Relaxed structures from a DFT study of these cases:
- an O vacancy with added N near the interface of monoclinic HfO2(001) on amorphous SiO2
- an O vacancy near the interface of monoclinic HfO2(001) on amorphous SiO2

They can include metastable forms and reference structures, such as a clean host or a free molecule. Learned potentials proposed many of the starting structures, and made any amorphous part.

A periodic cell (Hf50NO177Si39, charge +3), relaxed in r2SCAN:
267
Lattice="11.4649 0 0 0.1224 11.5557 0 0 0 26.6217" pbc="T T T"
O 0.529 4.093 0.033
O 10.482 1.85 0.081
O 2.893 8.657 0.074
O 7.941 8.86 0.102
O 3.443 11.33 0.107
O 1.206 6.744 0.214
O 6.107 4.172 0.292
O 2.77 2.305 0.495
O 9.639 5.305 0.54
O 0.596 9.316 0.49
O 7.451 0.283 0.581
Hf 5.687 11.409 0.604
O 5.496 7.024 0.712
Hf 3.584 6.793 0.864
Hf 9.998 9.03 0.937
Hf 0.77 2.25 1.189
Hf 7.727 4.523 1.204
Hf 4.683 3.199 1.345
Hf 9.119 0.808 1.359
Hf 2.395 10.1 1.535
Hf 0.126 5.599 1.551
Hf 6.816 8.035 1.655
O 1.186 0.328 1.785
O 8.284 2.717 1.801
O 3.586 4.937 1.75
O 5.823 9.765 1.888
O 10.637 7.38 2.011
O 5.446 1.474 2.364
O 10.114 10.716 2.391
O 0.891 3.792 2.525
O 7.734 6.193 2.454
O 3.268 8.359 2.573
O 10.801 1.766 2.73
O 8.603 8.693 2.721
O 6.276 4.054 2.813
O 3.805 10.963 2.84
O 1.614 6.281 2.876
O 8.104 0.569 3.247
O 3.485 2.857 3.191
O 10.299 5.13 3.224
O 1.205 9.736 3.26
O 5.857 7.601 3.475
Hf 0.196 0.011 3.623
Hf 7.12 2.308 3.632
Hf 2.603 4.638 3.665
Hf 9.492 6.984 3.675
Hf 4.814 9.365 3.744
Hf 3.952 1.084 3.997
Hf 10.841 3.376 4.113
Hf 6.302 5.718 4.131
Hf 1.759 7.955 4.111
Hf 8.652 10.332 4.055
O 1.915 0.772 4.448
O 8.836 3.023 4.524
O 4.3 5.406 4.492
O 6.635 10.046 4.478
O 11.217 7.568 4.6
O 5.839 1.337 5.038
O 10.512 10.572 5.049
O 1.276 3.66 5.09
O 8.199 5.943 5.108
O 3.622 8.276 5.187
O 11.124 1.491 5.344
O 6.577 3.821 5.379
O 8.939 8.404 5.382
O 4.367 10.732 5.43
O 2.046 6.112 5.466
O 3.564 2.124 5.85
O 10.473 4.426 5.943
O 1.349 9.058 5.933
O 8.249 11.377 5.891
O 5.94 6.658 6.036
Hf 1.576 1.774 6.251
Hf 8.469 4.059 6.31
Hf 3.918 6.386 6.35
Hf 10.84 8.647 6.319
Hf 6.282 11.001 6.279
Hf 9.863 0.457 6.673
Hf 5.285 2.799 6.651
Hf 7.715 7.339 6.731
Hf 0.735 5.094 6.761
Hf 3.084 9.681 6.763
O 6.751 9.159 7.122
O 8.971 2.269 7.201
O 4.352 4.587 7.164
O 2.191 11.514 7.158
O 11.314 6.918 7.297
O 6.189 1.119 7.674
O 1.604 3.396 7.703
O 10.84 10.322 7.653
O 8.571 5.673 7.759
O 3.966 7.976 7.815
O 0.048 1.3 7.944
O 6.998 3.636 7.99
O 2.413 5.949 8.126
O 9.292 8.226 8.081
O 4.809 10.541 8.087
O 4.147 2.458 8.43
O 8.697 0.05 8.506
O 11.085 4.725 8.598
O 1.924 9.279 8.556
O 6.647 7.02 8.654
Hf 5.687 8.746 8.829
Hf 0.973 11.099 8.823
Hf 7.872 1.885 8.931
Hf 3.308 4.252 8.971
Hf 10.201 6.536 9.076
Hf 4.755 0.756 9.235
Hf 0.075 2.923 9.307
Hf 7.136 5.176 9.382
Hf 9.302 9.863 9.366
Hf 2.432 7.566 9.483
O 5.1 4.97 9.836
O 2.924 11.542 9.777
O 9.605 2.358 9.925
O 7.136 9.617 9.933
O 0.527 6.994 10.056
O 11.184 10.166 10.168
O 1.922 3.246 10.282
O 6.466 0.838 10.377
O 8.95 5.354 10.382
O 0.567 1.012 10.492
O 7.27 3.304 10.548
O 4.45 8.003 10.522
N 3.857 10.914 10.669
O 2.89 5.659 10.753
O 9.678 7.916 10.755
O 4.189 1.97 10.919
O 9.015 11.014 11.127
O 11.157 3.9 11.204
O 2.005 8.802 11.242
Hf 2.3 1.522 11.549
O 6.75 6.219 11.504
Hf 9.115 3.6 11.592
Hf 4.818 5.93 11.596
Hf 10.688 0.026 11.807
Hf 11.505 8.205 11.804
Hf 7.236 10.432 11.806
Hf 1.332 4.73 11.95
Hf 5.976 2.17 11.956
O 3.303 11.248 11.958
Hf 3.711 9.236 12.07
Hf 8.451 6.996 12.463
O 4.938 4.039 12.606
O 7.825 8.824 12.6
O 1.466 6.813 12.7
O 11.033 9.881 12.687
O 9.686 1.657 12.826
O 2.437 3.103 12.821
O 0.931 0.607 13.038
O 7.285 0.599 12.955
O 5.462 10.305 12.969
O 7.583 3.011 13.057
O 9.283 4.928 13.099
O 3.996 7.45 13.068
O 10.502 7.017 13.209
O 4.823 1.322 13.385
O 0.37 4.695 13.642
Si 8.289 1.676 13.694
Si 3.696 3.746 13.651
O 3.097 5.251 13.772
Si 2.662 6.791 13.779
Si 10.512 5.517 14.01
O 1.716 9.78 14.186
Si 5.241 11.48 14.162
O 8.178 6.9 14.425
Si 0.972 11.289 14.412
O 4.005 10.838 14.963
O 10.921 11.087 14.978
O 3.931 3.122 15.06
O 2.322 7.422 15.2
O 8.232 1.631 15.303
O 6.176 0.152 15.354
O 9.015 9.197 15.498
O 1.703 0.436 15.596
O 10.387 5.349 15.597
Si 1.645 8.844 15.574
Si 8.324 7.731 15.798
O 11.554 8.72 15.91
Si 10.397 9.877 15.97
Si 3.052 11.126 16.243
Si 6.906 1.289 16.251
O 6.844 7.874 16.381
O 6.028 2.648 16.46
Si 4.622 3.46 16.495
O 4.715 5.073 16.586
O 2.474 9.664 16.69
O 9.178 7.03 17.005
Si 10.328 5.9 17.134
O 3.618 0.36 17.44
O 10.298 10.473 17.44
O 0.288 6.557 17.531
O 3.556 2.968 17.585
O 4.633 7.612 17.57
O 7.226 0.683 17.701
Si 4.279 6.045 17.837
Si 6.12 8.262 17.763
O 6.297 9.852 17.876
O 2.716 5.91 18.143
O 10.056 4.765 18.283
Si 3.162 1.623 18.381
O 1.585 1.509 18.667
Si 7.062 10.994 18.735
Si 1.311 6.364 18.777
Si 10.12 10.581 19.045
O 5.174 5.5 19.066
O 6.719 7.618 19.131
O 8.519 10.585 19.334
O 10.753 0.365 19.519
O 1.479 7.736 19.592
O 4.06 1.633 19.696
Si 10.793 4.393 19.722
Si 0.457 1.429 19.848
O 0.712 5.232 19.757
O 10.853 9.337 19.783
O 11.164 2.842 19.9
O 6.013 11.289 19.92
Si 6.229 6.326 19.973
O 7.489 5.405 20.326
Si 0.813 8.92 20.447
O 1.878 10.151 20.447
Si 4.895 0.713 20.724
O 9.883 4.787 21.002
O 1.254 1.017 21.219
O 5.448 6.719 21.349
O 5.926 1.649 21.526
Si 8.4 4.968 21.587
Si 2.25 11.24 21.605
O 3.861 11.52 21.611
O 5.253 4.122 21.945
O 0.573 8.491 22
O 7.795 3.563 22.187
Si 6.296 2.956 22.371
Si 5.044 5.639 22.482
O 8.345 6.155 22.72
O 3.553 5.773 23.033
O 1.735 10.601 23.03
Si 0.762 9.319 23.376
O 5.998 5.815 23.784
O 6.07 2.459 23.91
O 10.791 9.789 23.944
Si 7.392 6.567 23.979
O 7.126 8.134 24.25
O 10.132 0.692 24.304
O 1.696 4.715 24.343
O 11.251 2.98 24.392
Si 3.224 5.166 24.501
O 8.286 10.398 24.476
O 3.526 1.408 24.576
O 1.34 8.378 24.569
O 10.683 5.49 24.751
Si 9.817 10.754 24.77
Si 4.799 2.42 24.874
O 4.117 3.872 24.925
Si 0.326 4.362 25.036
Si 11.088 1.609 25.176
O 8.107 5.997 25.339
Si 7.282 9.395 25.259
O 3.479 6.229 25.645
O 1.115 1.065 25.68
O 5.944 10.178 25.688
Si 9.661 6.199 25.77
Si 2.751 1.089 25.962
O 10.128 7.707 26.012
Si 1.393 8.221 26.165
O 5.2 1.825 26.36
O 9.974 10.772 26.402

A periodic cell (Hf50NO177Si39, charge +3), relaxed in r2SCAN:
267
Lattice="11.4649 0 0 0.1224 11.5557 0 0 0 26.6217" pbc="T T T"
O 0.536 4.097 0.035
O 10.464 1.868 0.085
O 2.89 8.652 0.085
O 7.94 8.863 0.109
O 3.429 11.327 0.09
O 1.188 6.749 0.215
O 6.102 4.16 0.285
O 2.767 2.304 0.499
O 0.593 9.325 0.493
O 7.443 0.283 0.592
O 9.659 5.306 0.563
Hf 5.679 11.411 0.598
O 5.483 7.016 0.743
Hf 3.568 6.793 0.905
Hf 9.997 9.041 0.947
Hf 0.761 2.26 1.19
Hf 7.719 4.533 1.198
Hf 4.681 3.195 1.337
Hf 9.11 0.82 1.366
Hf 2.392 10.113 1.532
Hf 0.131 5.606 1.562
Hf 6.819 8.033 1.658
O 1.176 0.336 1.776
O 8.277 2.729 1.795
O 3.591 4.926 1.761
O 5.821 9.762 1.876
O 10.639 7.39 2.014
O 5.452 1.485 2.353
O 10.114 10.729 2.394
O 0.898 3.799 2.532
O 7.743 6.2 2.455
O 3.273 8.378 2.576
O 10.796 1.784 2.726
O 8.605 8.705 2.724
O 6.28 4.072 2.811
O 3.816 10.989 2.805
O 1.645 6.297 2.856
O 3.509 2.87 3.219
O 10.322 5.151 3.246
O 8.116 0.59 3.265
O 1.218 9.755 3.268
O 5.871 7.611 3.489
Hf 0.196 0.028 3.619
Hf 7.119 2.328 3.635
Hf 2.613 4.645 3.671
Hf 9.492 6.997 3.68
Hf 4.817 9.379 3.725
Hf 3.957 1.084 4
Hf 10.844 3.386 4.12
Hf 6.303 5.725 4.139
Hf 1.761 7.964 4.109
Hf 8.654 10.342 4.061
O 1.917 0.817 4.426
O 8.834 3.066 4.508
O 4.304 5.422 4.499
O 6.638 10.065 4.459
O 11.219 7.583 4.59
O 5.843 1.345 5.034
O 10.523 10.581 5.044
O 1.286 3.671 5.101
O 8.2 5.954 5.115
O 3.634 8.277 5.181
O 11.121 1.503 5.326
O 6.57 3.816 5.386
O 2.047 6.12 5.448
O 8.938 8.414 5.386
O 4.352 10.748 5.369
O 3.577 2.101 5.912
O 1.355 9.034 5.933
O 8.258 11.354 5.92
O 10.483 4.421 5.97
O 5.946 6.643 6.058
Hf 1.572 1.793 6.243
Hf 8.468 4.085 6.31
Hf 10.845 8.665 6.314
Hf 6.267 11.017 6.258
Hf 3.919 6.411 6.356
Hf 9.879 0.465 6.666
Hf 5.299 2.799 6.681
Hf 7.708 7.36 6.745
Hf 3.096 9.694 6.734
Hf 0.744 5.126 6.759
O 6.726 9.16 7.107
O 2.148 11.498 7.076
O 8.947 2.274 7.157
O 4.35 4.585 7.173
O 11.3 6.925 7.282
O 10.847 10.329 7.643
O 6.182 1.117 7.661
O 1.627 3.432 7.721
O 8.578 5.693 7.775
O 3.99 8.013 7.813
O 0.076 1.346 7.915
O 6.998 3.672 7.991
O 4.804 10.575 7.955
O 2.427 6.01 8.084
O 9.31 8.234 8.083
O 8.794 0.114 8.533
O 4.237 2.467 8.583
O 11.123 4.779 8.64
O 1.964 9.331 8.55
O 6.661 7.054 8.685
Hf 1.04 11.152 8.822
Hf 7.852 1.892 8.883
Hf 3.296 4.288 8.942
Hf 5.698 8.813 8.852
Hf 10.205 6.565 9.075
Hf 4.658 0.655 9.244
Hf 0.078 2.946 9.299
Hf 9.353 9.885 9.322
Hf 7.103 5.21 9.392
Hf 2.457 7.628 9.475
O 2.654 0.245 9.728
O 7.318 9.649 9.765
O 9.583 2.458 9.882
O 5.108 4.913 9.874
O 0.546 7.151 9.989
O 11.23 10.161 10.189
O 6.505 0.777 10.269
O 1.985 3.163 10.292
O 8.929 5.37 10.395
O 4.525 7.675 10.446
O 0.375 1.097 10.477
O 7.262 3.275 10.544
O 4.465 9.988 10.537
O 2.859 5.595 10.654
O 9.722 7.89 10.829
O 4.266 1.48 11.152
O 11.225 3.874 11.244
N 5.082 8.848 11.164
O 8.993 10.921 11.178
O 2.134 8.87 11.283
Hf 2.254 1.406 11.362
Hf 9.176 3.678 11.562
O 6.728 6.156 11.629
Hf 10.636 0.024 11.72
Hf 4.774 5.783 11.677
Hf 7.106 10.34 11.679
Hf 6.148 2.109 11.834
Hf 0.128 8.17 11.791
Hf 1.498 4.593 12.014
O 5.053 3.814 12.477
Hf 8.438 7.005 12.51
Hf 3.539 9.509 12.535
O 1.498 6.739 12.572
O 7.732 8.826 12.617
O 1.28 0.185 12.777
O 2.527 2.899 12.82
O 11.268 9.944 12.753
O 5.341 10.724 12.847
O 7.241 0.586 12.922
O 9.769 1.494 12.917
O 7.726 2.957 13.01
O 9.38 4.964 13.099
O 3.925 7.623 13.146
O 3.326 5.229 13.308
O 10.558 7.077 13.278
O 4.785 1.671 13.626
Si 3.955 3.211 13.57
Si 8.328 1.592 13.686
O 0.476 4.721 13.678
Si 2.689 6.678 13.679
Si 10.61 5.55 14.018
O 1.782 9.345 14.037
Si 0.766 10.786 14.052
Si 5.048 0.13 14.168
O 8.145 6.873 14.461
O 3.839 10.867 14.645
O 10.76 10.868 14.842
O 3.832 3.47 15.112
O 2.236 7.064 15.179
O 1.411 0 15.324
O 8.158 1.554 15.292
O 6.014 0.174 15.424
Si 1.67 8.539 15.537
O 10.447 5.358 15.604
O 8.982 9.076 15.675
Si 8.262 7.621 15.883
O 0.118 8.625 15.878
Si 10.395 9.77 15.986
Si 2.861 10.981 15.999
Si 6.845 1.303 16.274
O 5.971 2.666 16.418
O 6.777 7.798 16.449
Si 4.59 3.53 16.539
O 2.611 9.442 16.491
O 4.81 5.099 16.801
O 3.395 0.361 17.094
O 9.076 6.857 17.073
Si 10.313 5.824 17.162
O 10.453 10.434 17.43
O 3.529 2.928 17.583
O 0.221 6.561 17.612
O 7.166 0.699 17.723
O 4.57 7.644 17.671
Si 6.068 8.274 17.812
O 6.259 9.87 17.855
Si 4.241 6.078 17.976
Si 3.084 1.516 18.219
O 2.664 5.882 18.153
O 10.083 4.651 18.278
O 1.527 1.453 18.602
Si 7.078 10.964 18.731
Si 1.274 6.331 18.827
Si 10.168 10.531 19.021
O 6.677 7.69 19.202
O 8.557 10.521 19.222
O 5.054 5.617 19.287
O 4.053 1.286 19.452
O 10.748 0.32 19.55
O 1.495 7.692 19.644
Si 10.781 4.333 19.746
Si 0.461 1.384 19.841
O 0.686 5.195 19.803
O 10.868 9.29 19.788
O 11.174 2.793 19.942
O 6.135 11.209 20.014
Si 6.207 6.42 20.088
O 7.472 5.473 20.352
Si 0.822 8.889 20.474
O 1.893 10.114 20.451
Si 4.896 0.633 20.654
O 9.842 4.739 20.998
O 1.303 0.992 21.187
O 5.792 1.762 21.356
O 5.523 6.83 21.507
Si 8.367 4.953 21.595
Si 2.277 11.211 21.6
O 3.888 11.488 21.606
O 5.216 4.207 21.956
O 0.569 8.483 22.026
O 7.731 3.541 22.136
Si 6.214 2.979 22.303
Si 5.048 5.7 22.564
O 8.336 6.097 22.772
O 1.752 10.592 23.028
O 3.549 5.847 23.088
Si 0.768 9.324 23.393
O 5.991 2.4 23.814
O 5.995 5.787 23.879
Si 7.394 6.541 24.029
O 10.805 9.81 23.957
O 10.112 0.704 24.309
O 1.687 4.718 24.335
O 7.14 8.115 24.268
O 11.238 2.991 24.394
Si 3.21 5.171 24.524
O 8.29 10.388 24.475
O 3.478 1.406 24.563
O 1.345 8.381 24.58
Si 4.766 2.402 24.839
O 10.679 5.499 24.763
Si 9.813 10.763 24.778
O 4.109 3.866 24.897
Si 0.321 4.368 25.041
Si 11.068 1.622 25.182
Si 7.286 9.389 25.264
O 8.108 5.987 25.398
O 1.093 1.076 25.69
O 3.462 6.197 25.699
O 5.946 10.177 25.683
Si 9.672 6.204 25.798
Si 2.73 1.09 25.962
O 10.124 7.718 26.017
Si 1.389 8.224 26.176
O 5.19 1.817 26.324
O 9.968 10.783 26.409

A periodic cell (Hf50NO177Si39, charge +3), relaxed in r2SCAN:
267
Lattice="11.4649 0 0 0.1224 11.5557 0 0 0 26.6217" pbc="T T T"
O 0.525 4.092 0.018
O 10.484 1.849 0.062
O 2.887 8.658 0.06
O 7.937 8.873 0.099
O 3.442 11.331 0.093
O 1.199 6.741 0.205
O 6.091 4.179 0.272
O 2.765 2.304 0.48
O 9.642 5.299 0.539
O 0.59 9.314 0.478
O 7.447 0.285 0.571
Hf 5.68 11.419 0.608
O 5.492 7.025 0.703
Hf 3.579 6.795 0.862
Hf 9.995 9.03 0.93
Hf 0.768 2.249 1.174
Hf 7.716 4.525 1.182
Hf 9.117 0.809 1.343
Hf 4.677 3.203 1.335
Hf 0.123 5.596 1.542
Hf 2.393 10.102 1.52
Hf 6.814 8.033 1.645
O 3.578 4.936 1.737
O 1.18 0.325 1.763
O 8.276 2.718 1.774
O 5.82 9.762 1.876
O 10.631 7.377 1.996
O 5.441 1.471 2.345
O 7.73 6.188 2.44
O 10.111 10.714 2.374
O 0.89 3.787 2.513
O 3.267 8.359 2.553
O 10.796 1.766 2.712
O 8.601 8.689 2.713
O 6.27 4.052 2.792
O 3.805 10.964 2.825
O 1.615 6.279 2.858
O 8.108 0.571 3.236
O 3.49 2.859 3.185
O 10.307 5.131 3.22
O 1.208 9.738 3.247
O 5.856 7.598 3.464
Hf 0.194 0.011 3.606
Hf 7.117 2.307 3.612
Hf 2.595 4.635 3.655
Hf 9.49 6.981 3.667
Hf 4.812 9.362 3.73
Hf 3.95 1.083 3.984
Hf 8.652 10.331 4.04
Hf 10.837 3.37 4.101
Hf 6.301 5.713 4.115
Hf 1.751 7.952 4.092
O 1.912 0.788 4.417
O 8.83 3.036 4.492
O 4.299 5.398 4.472
O 6.635 10.046 4.456
O 11.21 7.57 4.578
O 5.838 1.336 5.011
O 10.515 10.565 5.024
O 1.272 3.653 5.083
O 8.196 5.939 5.096
O 3.617 8.269 5.161
O 11.12 1.482 5.327
O 6.572 3.815 5.359
O 2.038 6.098 5.444
O 8.931 8.398 5.382
O 4.37 10.726 5.42
O 3.561 2.111 5.851
O 10.467 4.409 5.939
O 1.344 9.024 5.917
O 8.253 11.351 5.884
O 5.936 6.646 6.021
Hf 1.569 1.766 6.235
Hf 8.464 4.051 6.293
Hf 3.912 6.375 6.326
Hf 10.837 8.642 6.314
Hf 6.286 10.986 6.264
Hf 5.286 2.791 6.632
Hf 9.88 0.431 6.657
Hf 7.705 7.331 6.722
Hf 3.074 9.671 6.736
Hf 0.728 5.085 6.752
O 8.948 2.243 7.145
O 6.719 9.141 7.109
O 2.155 11.486 7.079
O 4.349 4.583 7.159
O 11.284 6.896 7.274
O 6.148 1.097 7.63
O 10.826 10.302 7.626
O 1.612 3.391 7.706
O 8.55 5.661 7.749
O 3.952 7.952 7.781
O 0.063 1.3 7.938
O 6.985 3.627 7.971
O 2.393 5.946 8.098
O 9.274 8.204 8.094
O 4.764 10.507 8.117
O 4.176 2.464 8.444
O 8.703 0.045 8.493
O 1.93 9.293 8.524
O 11.088 4.708 8.603
O 6.61 6.991 8.655
Hf 5.654 8.723 8.826
Hf 1.05 11.14 8.846
Hf 7.864 1.869 8.874
Hf 3.284 4.254 8.95
Hf 10.187 6.508 9.065
Hf 4.665 0.738 9.21
Hf 0.101 2.903 9.32
Hf 9.307 9.862 9.327
Hf 7.095 5.161 9.373
Hf 2.414 7.578 9.43
O 2.726 0.18 9.731
O 9.594 2.392 9.869
O 5.084 4.898 9.867
O 7.135 9.602 9.88
O 0.5 7.027 9.997
O 11.151 10.212 10.123
O 6.511 0.799 10.255
O 1.985 3.152 10.297
O 8.918 5.32 10.366
O 0.466 1.02 10.533
O 7.264 3.267 10.523
O 4.315 8.122 10.476
O 2.874 5.609 10.72
O 9.645 7.845 10.812
O 4.272 1.796 10.973
O 11.21 3.866 11.225
O 1.906 8.846 11.167
O 8.976 10.922 11.17
Hf 2.325 1.293 11.434
Hf 9.166 3.611 11.549
O 6.697 6.149 11.555
Hf 4.773 5.726 11.702
Hf 7.171 10.436 11.73
Hf 6.106 2.129 11.822
Hf 11.483 8.069 11.815
Hf 10.8 11.489 11.812
N 4.816 10.77 11.922
Hf 1.474 4.552 12.011
Hf 3.528 9.067 12.142
O 3.514 11.154 12.27
O 5.053 3.865 12.548
Hf 8.384 6.982 12.482
O 7.582 8.769 12.546
O 1.537 6.756 12.693
O 11.068 9.763 12.651
O 9.706 1.557 12.831
O 2.505 2.863 12.823
O 7.222 0.631 12.939
O 1.003 0.394 12.985
O 7.654 3.005 13.003
O 9.327 4.902 13.081
O 4.048 7.364 13.117
O 10.499 6.988 13.285
O 5.45 10.497 13.259
O 4.764 1.634 13.539
O 3.242 5.08 13.468
Si 3.889 3.286 13.6
Si 8.311 1.67 13.671
O 0.433 4.671 13.665
Si 2.725 6.595 13.777
Si 10.549 5.466 14.011
O 1.833 9.63 14.165
Si 5.029 0.238 14.373
O 8.095 6.85 14.434
Si 0.974 11.108 14.37
O 10.899 10.912 14.876
O 3.937 11.12 15.118
O 3.878 3.287 15.172
O 2.386 7.245 15.208
O 8.275 1.692 15.288
O 6.162 0.366 15.463
O 9.062 9.06 15.498
O 10.377 5.256 15.596
Si 1.741 8.697 15.571
O 1.513 0.271 15.67
Si 8.299 7.641 15.822
O 0.178 8.634 15.903
Si 10.44 9.751 15.946
Si 6.983 1.482 16.308
O 6.847 7.882 16.441
Si 2.923 11.123 16.373
O 6.121 2.854 16.456
Si 4.67 3.6 16.545
O 4.751 5.208 16.644
O 2.56 9.557 16.673
O 9.132 6.9 17.015
Si 10.309 5.796 17.135
O 10.334 10.388 17.401
O 0.257 6.481 17.53
O 3.403 0.366 17.604
O 4.633 7.739 17.635
O 7.263 0.841 17.75
O 3.686 3.015 17.661
Si 6.138 8.359 17.803
O 6.367 9.953 17.834
Si 4.282 6.167 17.888
O 2.718 5.977 18.151
O 10.05 4.675 18.301
Si 3.142 1.735 18.467
O 1.563 1.807 18.737
Si 7.1 11.096 18.726
Si 1.282 6.331 18.78
Si 10.158 10.602 18.999
O 5.163 5.627 19.126
O 6.71 7.749 19.2
O 8.561 10.679 19.298
O 10.838 0.383 19.391
O 1.395 7.705 19.595
O 0.728 5.157 19.739
O 4.037 1.682 19.779
Si 10.772 4.375 19.766
O 10.837 9.376 19.806
Si 0.447 1.482 19.881
O 6.029 11.353 19.9
Si 6.234 6.437 20.027
O 11.051 2.824 20.072
O 7.493 5.501 20.341
O 1.891 10.11 20.445
Si 0.788 8.911 20.457
Si 4.899 0.732 20.751
O 9.881 4.887 21.015
O 1.259 0.978 21.209
O 5.466 6.788 21.419
O 5.927 1.66 21.566
Si 8.394 5.027 21.6
Si 2.262 11.206 21.598
O 3.875 11.486 21.605
O 5.261 4.16 21.928
O 0.55 8.481 22.006
O 7.795 3.602 22.16
Si 6.299 2.994 22.373
Si 5.043 5.663 22.503
O 8.328 6.182 22.76
O 3.543 5.784 23.03
O 1.742 10.578 23.024
Si 0.754 9.31 23.378
O 5.983 5.802 23.819
O 6.076 2.52 23.919
O 10.789 9.793 23.943
Si 7.366 6.574 24.016
O 10.127 0.693 24.289
O 1.67 4.751 24.326
O 7.093 8.139 24.27
O 11.259 2.977 24.372
Si 3.202 5.179 24.497
O 8.281 10.396 24.465
O 3.535 1.409 24.56
O 1.331 8.363 24.563
O 10.648 5.476 24.741
Si 9.81 10.758 24.763
Si 4.795 2.438 24.87
O 4.08 3.875 24.919
Si 0.311 4.365 25.024
Si 11.091 1.607 25.158
Si 7.271 9.409 25.262
O 8.084 6.002 25.376
O 3.47 6.24 25.638
O 1.118 1.059 25.656
O 5.936 10.197 25.683
Si 9.651 6.197 25.774
Si 2.753 1.089 25.945
O 10.119 7.706 26.001
Si 1.388 8.216 26.159
O 5.196 1.834 26.351
O 9.968 10.776 26.392
